Simulation summary

Y5RuCu4 [#123], (110)-oriented surface, 9.6 Å slab / r2SCAN meta-GGA / average nearest-neighbor distance 2.818 Å / film thickness (nucleus to nucleus) 7.554 Å / minimum atomic pair distance r_min 2.760 Å
InGa2As2Sb [I-4m2], (100) surface, 6.3 Å film / r2SCAN meta-GGA / average nearest-neighbor distance 2.534 Å / film thickness (nucleus to nucleus) 4.827 Å / minimum atomic pair distance r_min 2.444 Å
Ta2NbCo9 [#166], (0001)-oriented surface, 12.3 Å slab / DFT (PBEsol) / average nearest-neighbor distance 2.471 Å / film thickness (nucleus to nucleus) 10.26 Å / minimum atomic pair distance r_min 2.416 Å
Ta2CN [#187], (11-20)-oriented surface, 6.0 Å slab / r2SCAN meta-GGA / average nearest-neighbor distance 2.105 Å / film thickness (nucleus to nucleus) 4.226 Å / minimum atomic pair distance r_min 2.024 Å